Within DFT (LDA), the (10-11) surface of HgAs2 (P-3m1) (11.1 Å film) is found to have a vacuum work function of 4.75 eV.